DFT results

## ordered Mg₀.₅Hg₀.₅S₀.₂₅Se₀.₇₅ [R3m], +1.5% [11̄00] uniaxial strain
PET-OMAD-S (machine-learned potential) results
atomic volume: 26.6 Å^3/atom

## Ba6MoWO12 [R-3], +1% biaxial strain in the (10-10) plane
PET-MAD-S 1.6 (machine-learned potential) results
atomic volume: 18.5 Å^3/atom

## Au₂HgSiS₂Se₂ [Fmm2]
HSE06 results
atomic volume: 23.8 Å^3/atom

## molybdenum diphosphide (MoP₂) [Cmc2₁], under 12 GPa pressure
HISS results
atomic volume: 13.5 Å^3/atom